Computed values

Y3ThSb4 (Cmmm) by r2SCAN+rVV10 → bulk modulus B 71 GPa
Fe6GaB2 (Immm), double counting: fixed, kelvin: 600 by r2SCAN+DMFT at 600 K with a fixed double counting, paramagnetic → band gap of the paramagnetic state from DMFT 0.0 eV
NaCu4Cd8 (I4/mmm) by r2SCAN+rVV10 → mean atomic volume 18.0 Å^3/atom
SrZrN2 (R-3m) by r2SCANh → mean atomic volume 14.5 Å^3/atom
Ba2Mn2As2O (C2/m), (40-1) surface by r2SCAN meta-GGA → surface formation energy 0.64 J m⁻²
Zn3MoN4 (Pmn21) by HSE06 with spin-orbit coupling where it matters, over all directions → average electron effective mass 1.96 m_0
LuAlO3 (P63cm) by an estimate of Ce³⁺'s light (r2SCAN+U ΔSCF and a learned potential's force constants, scaled to measurement) → estimated Ce³⁺ 5d→4f emission energy 2.71 eV
SnS (Pmn21) by r2SCAN+rVV10 → total magnetic moment per atom 0.00 μ_B/atom
HfCu2(110) surface (I4/mmm) by r2SCAN meta-GGA → WF 4.33 eV
PbY16Zn7S32 (P-43m) by r2SCANh → calculated bandgap energy 1.95 eV
Th2Se5 (Pbcn), Nb_Th defect by the study of a defect (r2SCAN, against HSE06's band edges) → mid-gap defect formation energy in the most favourable chemical-potential limit 2.20 eV
TaRu3 (P63/mmc), (20-21) surface by r2SCAN meta-GGA → surface formation energy 2.73 J m⁻²
Sc2RuAg (Fm-3m) by r2SCAN+rVV10 → formation energy -0.44 eV per atom
Al3Se2S2 (C2/m) by r2SCAN+rVV10 → mean atomic volume 18.8 Å^3/atom
NiPdP (P-62m) by r2SCAN meta-GGA → crystal density 8.70 g/cm^3, signed distance to the hull of all other phases (positive above) 47 meV atom⁻¹, cohesive energy 4.51 eV per atom, total DOS at the Fermi energy 0.62 per eV per atom
SrCu2GeS4 (P3221) by HSE06 hybrid DFT → calculated smallest valence-to-conduction band separation at the same k-point 2.51 eV